First-principles data

Crystal	System	Theory	Remark	Result
hydroxylated Al2O3(0001) of the α phase, with 15.3 bridging OH groups per nm²	reaction O-H* + SiH2(NMe2)2 → O-SiH2(NMe2)* + HNMe2 (first ligand exchange), cell area 1.37 nm²	rev-vdW-DF2//r2SCAN+rVV10	r2SCAN+rVV10 missed its lab check on barriers	activation barrier (from the adsorbed state) 0.56 eV; transition-state energy (relative to the separated reactants) -0.07 eV; reverse barrier (from the adsorbed products) 1.10 eV; overall barrier (largest rise from any state to a later one, desorption included) 0.65 eV
(10-10) face of α-quartz SiO2 carrying 7.6 vicinal silanol groups per nm²	etch step (*O)SiF3 + HF(g) + H2O(g) → *OH + H2O(g) + SiF4(g) (HF breaking the last Si-O back bond, with H2O as the proton's relay; once the site has reacted with 2 HF), cell area 1.31 nm²	rev-vdW-DF2//r2SCAN+rVV10	r2SCAN+rVV10 missed its lab check on barriers; a higher saddle may lie on the way; a lower path may exist; the saddle covers only a later part of the step	activation barrier (from the adsorbed state) 1.27 eV; transition-state energy (relative to the separated reactants) 0.01 eV
F-Ge(100) surface (2×1, 1 F on each dimer atom)	etch step Br2(g) → Br (on a further Ge and a further Ge) + Br (on the site's own Ge), with the surface's Ge-Ge parted, and Ge-F formed (the first reaction of Br2 near the Ge-Ge back bond of (*Ge)2GeF2; once the site has reacted with 1 F2), cell area 1.28 nm²	HSE06-D3(BJ)//r2SCAN+rVV10	r2SCAN+rVV10 missed its lab check on barriers; another bond may react more easily	activation barrier (from the adsorbed state) 0.64 eV; transition-state energy (relative to the separated reactants) 0.35 eV; reverse barrier 1.70 eV; overall barrier (largest rise from any state to a later one) 0.64 eV
otherwise H-terminated Ge(001)-(2×1)	reaction SiH3Cl(g) → SiH3* + Cl* (dissociative adsorption; SiH3 goes to the Ge atom and Cl to the Sn atom) at neighbouring atoms of two dimers in one row (bare Ge and bare Sn), 2.56 nm² supercell	r2SCAN+rVV10	this method missed its lab check on barriers	activation barrier (from the adsorbed state) 0.50 eV; transition-state energy (relative to the separated reactants) 0.03 eV; reverse barrier 1.70 eV; overall barrier (largest rise from any state to a later one) 0.50 eV
Si(110) surface with each topmost Si atom bonded to one H atom	etch step (*Si)(*SiH)2Si• + CH2F2(g) → (*Si)(*SiH)2SiF + CH2F(g) (the dangling bond taking F from CH2F2), cell area 1.25 nm²	HSE06-D3(BJ)//r2SCAN+rVV10 with a ωB97M-V cluster correction	r2SCAN+rVV10 missed its lab check on barriers; semilocal DFT tends to lower or remove radicals' barriers	activation barrier (from the adsorbed state) 1.24 eV; transition-state energy (relative to the separated reactants) 1.11 eV; reverse barrier (from the adsorbed products) 1.83 eV; overall barrier (largest rise from any state to a later one, desorption included) 1.24 eV
amorphous Si3N4 surface with 4.3 F/nm² and 4.3 NH/nm²	etch step (*N)2(*NH)SiF + HF(g) + HF(g) → (*N)(*NH)SiF2 + *NH + HF(g) (HF breaking the Si-N back bond (to *N), with a second HF as the proton's relay), Si center, neighbors before reaction F (1.59 Å), N (1.69 Å), N (1.80 Å) and N (1.84 Å), scission of the 1.80 Å bond, 1.16 nm² cell	rev-vdW-DF2//r2SCAN+rVV10	r2SCAN+rVV10 missed its lab check on barriers; its edge-sharing tetrahedra may be unusually reactive; one patch of a glass that a learned potential made; one site of one small amorphous model; the surface is metastable, as it has a lower form	activation barrier (from the adsorbed state) 1.26 eV; transition-state energy (relative to the separated reactants) 0.17 eV; reverse barrier (from the adsorbed products) 0.73 eV
otherwise unpassivated Si(001)-(2×1) with Ge in the topmost layer	reaction SiHCl2* → SiHCl* + Cl* (decomposition of an adsorbed fragment; the group's Cl moves to a surface Ge atom that is three or more bonds from its site, and its Si atom bonds to a surface Ge atom that is two bonds from its site) at the two atoms of one dimer (Ge-SiHCl2 and Ge-H), 2.36 nm² supercell	RPBE//r2SCAN+rVV10	r2SCAN+rVV10 missed its lab check on barriers; the reference surface relaxed to a lower form	activation barrier 0.88 eV
AlN(0001), with three F for every four top Al atoms	etch step *AlF + HCl(g) → *AlF-Cl + H (on 1 N), where Cl is shared with Al (HCl splitting its H-Cl bond), at a site with one Al that starts bonded to F at 1.67, N at 1.91, N at 1.93 and N at 1.93 Å, 1.00 nm² cell	HSE06-D3(BJ)//r2SCAN+rVV10	not checked against measurements; a higher saddle may lie on the way; a lower path may exist; the molecule first splits at other atoms; the polar slab has an unscreened field; the saddle covers only a later part of the step	activation barrier (from the adsorbed state) 1.52 eV; transition-state energy (relative to the separated reactants) 0.32 eV